First-principles data

Calculations on a surface Si atom (bonded to 3 Si, and to Si of the adsorbate; 0.4 Å below the adsorbate-free surface's top heavy atom) beside intact adsorbed SiH2(NEt2)2 on clean Si(100)-p(2×2) with buckled dimers (coverage 0.42 per nm²) with r2SCAN ΔSCF on r2SCAN+rVV10 geometries (remark: its lab check passed, but had no case like this; partly dissociated, with a bond stretched by over 18%; at best metastable, as a reacted form is lower) yield an E_B(Si 2p3/2) (adsorbate-free surface E_vac = 0, calibrated to one experimental line) of 104.21 eV, a Si 2p3/2 CLS relative to the substrate component of -0.03 eV, a Si 2p3/2 initial-state shift vs. the substrate line of -0.04 eV and a Si 2p3/2 final-state shift vs. the substrate line of 0.01 eV. With r2SCAN ΔSCF on r2SCAN+rVV10 geometries, we obtain for a surface Si atom (bonded to 3 N, and to O of the adsorbate; 0.2 Å below the adsorbate-free surface's top heavy atom) beside reacted HCOOH (split into OH (on Si) and CHO (on N and Si)) on beta-Si₃N₄ (0001) (clean surface) (coverage 0.67 per nm²) (remark: its lab check passed, but had no case like this; the surface is metastable, as it has a lower form; other products may be lower) an E_B(Si 2p3/2) (adsorbate-free surface E_vac = 0, calibrated to one experimental line) of 107.94 eV, a Si 2p3/2 CLS relative to the substrate component of 1.13 eV, a Si 2p3/2 initial-state shift vs. the substrate line of 0.84 eV and a Si 2p3/2 final-state shift vs. the substrate line of 0.29 eV. Calculations on a surface Si atom (bonded to 2 Ge, and to N of the adsorbate; level with the adsorbate-free surface's top heavy atom) beside intact adsorbed NH on Si0.5Ge0.5(100)-(2×1), with one H on each dimer atom (coverage 0.82 per nm²) with HSE06 ΔSCF on r2SCAN+rVV10 geometries (remark: one random arrangement of the alloy; at best metastable, as a reacted form is lower; a bond of the surface opens) yield an E_B(Si 2p3/2) (adsorbate-free surface E_vac = 0, calibrated to one experimental line) of 104.45 eV and a Si 2p3/2 CLS relative to the substrate component of 0.45 eV. With r2SCAN ΔSCF on r2SCAN+rVV10 geometries, we obtain for a Si atom (bonded to 3 C and Cl) of intact adsorbed SiMe3Cl on clean m-HfO₂(001) (coverage 0.95 per nm²) (remark: its lab check passed, but had no case like this; the surface is metastable, as it has a lower form; at best metastable, as a reacted form is lower; a bond of the surface opens) an E_B(Si 2p3/2) (adsorbate-free surface E_vac = 0, calibrated to one experimental line) of 107.50 eV.